Q: What does r²SCAN give for the (110) surface of RhPd8 (I4/mmm) (5.8 Å film) (remark: doubtful)?
A: The density of states within about 0.2 eV of the Fermi level is 2.080 states/eV per atom.

Task: estimate the RS-DDH result for substitutional Cr on the Ti site (CrTi) in half-Heusler TiPtGe (F-43m, cubic) (Cr doping level: 12.5%).
Answer: calculated widest gap near the Fermi level 0.555 eV, calculated gap between filled and empty levels 0.555 eV, net spin moment of the cell 2 μB and largest spin moment on one atom 3.030 μB

Task: estimate the r²SCAN result for K2NbCl2Br4 (C2/m).
Answer: shortest distance between two atoms 2.387 Å

Q: What does SevenNet-l3i5+D3(BJ) (machine-learned potential) give for rhombohedral HfZr3S8 (R-3m, rhombohedral)?
A: The energy of formation is -1.64 eV/atom.

Q: What does r²SCAN give for Te substituting for Ca in Ca2Nb2O7 (Fd-3m) (1 in 8)?
A: The net spin moment of the cell is 2 μB.

Q: What does r²SCAN give for the (001) surface of CsAuTeSe2 (C2/c) (7.3 Å film)?
A: The calculated smallest direct gap is 1.857 eV.

Q: What does r²SCAN give for a neutral Pd-on-In antisite defect (PdIn) in orthorhombic Ti2Pd2InSb (Fdd2, orthorhombic) (24-atom host supercell)?
A: The mean outward shift of the defect site's first shell of neighbours is -0.021 Å and the largest shift of a host atom is 0.103 Å.

Q: What does PBEsol give for the neutral Ti vacancy (VTi) in cubic TiMn4Sn (F-43m, cubic) (24-atom host supercell)?
A: The mean outward shift of the defect site's first shell of neighbours is -0.010 Å and the largest shift of a host atom is 0.148 Å.

Q: What does PBEsol give for the rhombohedral Mg4Au3Cu (11-20) surface (R-3m, rhombohedral) (thickness t = 4.6 Å)?
A: The calculated band gap is 0.00 eV.

Task: estimate the PBEsol result for the rhombohedral La4Ga2Al (10-11) surface (R-3m, rhombohedral) (thickness t = 13.3 Å).
Answer: density of states within about 0.2 eV of the Fermi level 0.842 states/eV per atom

Task: estimate the HSE06 result for substitutional Ge on the Cu site (GeCu) in tetragonal CuBS2 (I-42d, tetragonal) (1 in every 8 substituted).
Answer: substitution energy 4.32 eV

Task: estimate the r²SCAN result for L21 NbNi2Ga.
Answer: lattice constant a 5.932 Å, density 8.911 g/cm³, mean distance to the nearest neighbour 2.569 Å and shortest distance between two atoms 2.569 Å
Experimentally, it has a = 5.958 Å (Cu2MnAl type).

Q: What does v2-sregTM give for Ti substituting for Zr in ZrCo2Al (Fm-3m) (1 in 8)?
A: The density of states within about 0.4 eV of the Fermi level is 0.405 states/eV per atom, the spin polarisation near the Fermi level is 83.51 %, the net spin moment of the cell is 8.004 μB and the largest spin moment on one atom is 0.683 μB.

Q: What does rev-vdW-DF2 give for monoclinic TiSnPt2Se8 (C2/m, monoclinic)?
A: The density of states within about 0.4 eV of the Fermi level is 0.286 states/eV per atom.

Task: estimate the PBEsol result for tetragonal MgLaIrSi2 (I-4m2, tetragonal).
Answer: density of states within about 0.2 eV of the Fermi level 0.456 states/eV per atom, shear modulus (Hill average) 69.28 GPa, Young's modulus (Hill average) 174.7 GPa, elastic constant C11 180.7 GPa, elastic constant C12 89.92 GPa and elastic constant C13 85.75 GPa

Task: estimate the r²SCAN result for tetragonal ZrTiN2 (I41/amd, tetragonal).
Answer: density of states within about 0.4 eV of the Fermi level 0.424 states/eV per atom

Task: estimate the PBEsol result for the (100) surface of TiNb3Ga2 (Cmmm) (10.7 Å film).
Answer: work function 4.07 eV

Task: estimate the r²SCAN result for a neutral V-on-Ir antisite (next to 10 Ir and 2 V) in VIr7 (Fm-3m) (32-atom cell, Ir-rich).
Answer: defect formation energy 1.14 eV

Q: What does AM05 give for ZrTiGe4 (F222)?
A: The density of states within about 0.4 eV of the Fermi level is 0.374 states/eV per atom.

Q: What does HSE03 give for substitutional Cd on the Zn site (CdZn) in tetragonal Pt2CuZn (P4/mmm, tetragonal) (1 in every 8 substituted) (remark: doubtful: the average over energy may be far from the value at the Fermi level itself, and can even change the other way)?
A: The density of states within about 0.4 eV of the Fermi level is 0.312 states/eV per atom.

Task: estimate the BEEF-vdW result for the tetragonal Sc5Ir4Pd (110) surface (P4/mmm, tetragonal) (thickness t = 8.9 Å) (remark: doubtful).
Answer: density of states within about 0.2 eV of the Fermi level 0.626 states/eV per atom

Q: What does r2SCAN+D3(BJ) give for a two-dimensional (2D) nanosheet of monoclinic Hf3Zr2S4Se6 (Cm, monoclinic) (1L) (remark: doubtful)?
A: The mean electron mass is 0.41 m_e.

Q: What does r²SCAN give for substitutional Cd on the Pd site (CdPd) in tetragonal CaPd2Au4 (I4/mmm, tetragonal) (1 in every 8 substituted)?
A: The lattice constant a is 6.974 Å, the lattice constant c is 5.391 Å, the mean distance from the doped site to its 10 nearest neighbours is 2.849 Å and the change in volume per atom is 1.097 %.

Q: What does PBEsol give for Au2Ag12In5 (C2/m)?
A: The density of states within about 0.4 eV of the Fermi level is 0.270 states/eV per atom.